Simulation summary

compound  symmetry  method  wavelength (dip in reflectance) [nm]  reflectance (dip in reflectance) [%]
Cr2WTa  Fm-3m, No. 225  DFT-r2SCAN  740  53
InZn3Sr  I4mm, No. 107  DFT-r2SCAN  420  46